| formula | space group | functional | shear modulus G [GPa] | elastic modulus [GPa] |
|---|---|---|---|---|
| Nb8TlC4 | C2/m | r²SCAN | 93 | 242 |
| Tb7MnBr12 | R-3, rhombohedral | r²SCAN | 13 | 32 |
| Na2N2F | R-3m, rhombohedral | r2SCAN+rVV10 | 27 | 68 |
| Cu2In2Se3S | C2, monoclinic | r²SCAN | 24 | 65 |
| Hf2TaMn3 | P63/mmc | GGA-PBEsol | 65 | 174 |
| TlBrF | Pm | r²SCAN | 7 | 18 |
| Lu3Pt4 | R-3, rhombohedral | r²SCAN | 35 | 98 |
| Nb3B2 | P4/mbm, tetragonal | r²SCAN | 177 | 428 |
| Hf4ZrC4 | P-1, triclinic | r²SCAN | 153 | 366 |
| GaSbO4 | P21/c, monoclinic | r²SCAN | 108 | 276 |
| CeFe2Al8 | Pbam | r²SCAN | 79 | 184 |
| Er5Zr3N8 | R-3m | r²SCAN | 160 | 386 |
| chalcopyrite CuAlS2 | - | r2SCAN+rVV10 | 38 | 100 |
| Mn5PdS8 | F-43m, cubic | r²SCAN | 21 | 58 |
| Y3PdO | Cmcm | r²SCAN | 34 | 90 |
| KNiGaF6 | P312 | r2SCAN+U | 19 | 50 |
| NaH2AsO4·H2O | P212121, orthorhombic | r²SCAN | 18 | 46 |
| monoclinic Bi3FeMo2O12 | - | r²SCAN | 38 | 99 |
| Gd2MgPtO6 | P21/c, monoclinic | r²SCAN | 76 | 200 |
| Ba3Ni2O6 | I4/mmm, tetragonal | r²SCAN | 51 | 131 |
| BaSrMgP2 | Cmc21, orthorhombic | r2SCAN+rVV10 | 29 | 72 |
| AuInTe2 | C2/c, monoclinic | r2SCAN+rVV10 | 13 | 34 |
| Li3Ag6In | P21/m, monoclinic | r²SCAN | 20 | 55 |
| Ca3MgO | Pm-3m, cubic | r²SCAN | 25 | 63 |